First-principles data

RPBE ΔSCF on r2SCAN+rVV10 geometries run on bare W(110), Cl atom (in Cl2Mo; bonded to Mo, and to W of the surface; one of 2 alike) of reacted MoCl5 (split into Cl2Mo (on W) and 3 × Cl (on W)), coverage 0.88 per nm² (remark: not checked against measurements; other products may be lower) finished: ΔBE(Cl 2p3/2) vs. Cl bonded to H in HCl(g) (adsorbate-free surface work function Φ added) = -3.73 eV
r2SCAN-D4//PBE0-D3(BJ) run on gas-phase reaction PtMe2(tmeda) → PtMe(tmeda) + Me, tmeda: tetramethylethylenediamine (remark: not checked against measurements) finished: DH_298 (bond dissociation enthalpy) = 293.1 kJ/mol
PBE0-D3(BJ)/SMD//B3LYP-D4 run on the aqueous cleavage of the Sn-O bond of Sn(OH)3-OSn(OH)3 (a cluster model of SnO2) by oxalic acid, 3 further explicit waters, etchant at 1 mol/L, a path on which the metal first binds the new group (remark: this method missed its lab check; rough, as its top isn't a saddle; the metal has fewer neighbors than in many solids, so may react far more easily than its film; the metal may hold too few waters; ωB97M-V's barriers on metals are below measured ones; forms with a further bridge, which can be much lower, were left out) finished: activation free energy at 25 °C (largest rise from the reactants or any earlier minimum) = 53.4 kJ/mol, common logarithm of the transition-state theory (TST) rate per bond per second in 1 molar etchant at 25 °C = 3.4
LAK on r2SCAN geometries run on amorphous In-Ga-O with In:Ga = 1:5, Ga atom (neighbours O at 1.82, 1.83, 1.84 and 1.88 Å; nearest metal Ga at 3.03 Å; 3.05 Å from the defect) at interstitial H (charge 0; as H on metal; nearest metals Ga at 2.1 Å, Ga at 2.1 Å, Ga at 2.6 Å, Ga at 3.0 Å and Ga at 3.1 Å) (remark: a learned potential made the glass; this form is never the stable one in HSE06) finished: local s spin magnetization inside the PAW sphere = -0.001 electrons, p spin population ρp inside the atom's PAW sphere = -0.002 electrons, d-orbital spin population in the atom's PAW sphere = 0.001 electrons
PBEsol on rescaled r2SCAN geometries run on Al in Fm-3m, free-standing 0.46 nm thick (111) film, 2 atomic layers, 300 K, current along [1-21] (remark: not checked against measurements) finished: ballistic conductance normalised to width = 10.9 G₀/nm, Sharvin conductance per unit cross section GSh/A = 1.82 ×10¹⁵ S/m², per-area ballistic conductance ratio (G/A)/(G/A)_bulk = 1.21, (σ/τ)/(σ/τ)_bulk at equal constant τ = 1.09
DFT (r2SCAN) run on monoclinic HfO2 in P21/c, Vac_O-Si_Hf complex, charge state +2, at two O sites coordinated by 3 Hf at 2.04–2.14 Å and 4 Hf at 2.14–2.25 Å, respectively (remark: such values missed their lab check) finished: initial-state ΔBE(O 1s) vs. defect-free crystal (single atom at r = 0.4 Å from defect center) = 1.09 eV, initial-state ΔBE(O 1s) vs. defect-free crystal (single atom at r = 2.3 Å from defect center) = 0.78 eV, initial-state ΔBE(O 1s) vs. defect-free crystal (single atom at r = 2.5 Å from defect center) = 0.96 eV, initial-state ΔBE(O 1s) vs. defect-free crystal (single atom at r = 2.6 Å from defect center) = -0.28 eV, initial-state ΔBE(O 1s) vs. defect-free crystal (single atom at r = 2.7 Å from defect center) = 0.68 eV, initial-state ΔBE(O 1s) vs. defect-free crystal (single atom at r = 2.9 Å from defect center) = -0.13 eV
r2SCAN+rVV10 run on 2H-WSe2 (P63/mmc) with As on 1% of the Se sites (3.2×10²⁰ cm⁻³), bulk layered crystal, periodic array of neutral dopants, at the undoped r2SCAN+rVV10 lattice, site symmetry 3m (remark: not checked against measurements) finished: average distance from As to its nearest neighbors = 2.542 Å, As off-centering distance = 0.04 Å, ⟨dNN⟩ of the replaced atom in the pure host = 2.533 Å
RPBE + harmonic transition-state theory on rescaled rev-vdW-DF2 geometries and vibrations run on F migration (inward) at Mo3Si(110) (Si termination), 1.5 × 10¹⁴ F atoms/cm², migration from the most favorable site no deeper than 2.15 Å to the most favorable one 2.15–4.3 Å deep (remark: not checked against measurements) finished: common logarithm of the first-order rate constant (s⁻¹) at 200 °C = 6.8, common logarithm of the first-order rate constant (s⁻¹) at 300 °C = 7.8, common logarithm of the first-order rate constant (s⁻¹) at 400 °C = 8.5